Calculated properties

r2SCAN+rVV10 predicts that zb-Al$_{0.83}$Sc$_{0.17}$N:Y with Y on 16.7% of cation sites (cell and ions relaxed to zero stress, single Al$_{32}$Sc$_8$Y$_8$N$_{48}$ SQS cell) (remark: not checked against measurements) has an energy relative to the wurtzite phase of 108.7 meV per formula unit.